Ir adatom on O-precovered Ir(111) (3.9 O/nm²), 1.03 nm² surface supercell
functional: rev-vdW-DF2
shortest bond from adsorbate Ir to surface Ir: 2.56 Å